First-principles data

r2SCAN+rVV10//rev-vdW-DF2 gives the elementary step SiBr2Cl* → SiBr2* + Cl* on Si-terminated MoSi2(10-11) (hexagonal phase) (remark: the same calculation in rev-vdW-DF2 missed its lab check; the surface itself rearranges) a reaction barrier measured from the adsorbed reactant of 0.40 eV.
r2SCAN+rVV10 predicts that single Cu atom on bicrystalline freestanding monolayer h-BN, 21.8° tilt boundary, 5-7 ring structure with B-B bonds (remark: this method missed its lab check) has an E_bind at the most favourable binding site, free-atom reference, positive when bound of 1.20 eV, a relative energy of the permeation transition state (reference: isolated atom) of 1.99 eV, an energy at the most stable site relative to bulk Cu of 2.94 eV, a transition-state energy for passing through the sheet, relative to bulk Cu of 6.13 eV, an energy at the most stable site relative to an adatom on the pristine sheet of -0.62 eV and a saddle-point energy for permeation through the sheet, relative to an adatom on the pristine sheet of 2.57 eV.
RPBE gives Si_i in NiSi2 (nickel disilicide) (No. 225) (remark: the same calculation in r2SCAN missed its lab check on diffusion in compounds; its lowest form is Si on Ni's site plus Ni interstitial) an Em of 0.83 eV and a migration barrier Em (reference: lowest metastable intermediate on the minimum-energy path) of 0.51 eV.
RPBE//rev-vdW-DF2 gives the dissociation of adsorbed CH3NCCH into adsorbed CH2NCCH and H on Ru(10-11) (remark: not checked against measurements) a reaction energy for separately adsorbed reactants and products of 0.15 eV.